First-principles data

Within rMS-RPBEl, Ca4Ir2InGaN2 (I4/mmm) (remark: doubtful: the cell and its end members may not have kept one structure) is found to have a ΔH_mix relative to Ca2IrInN (P4/mmm) and Ca2IrGaN (P4/mmm) of 2.536 meV per atom.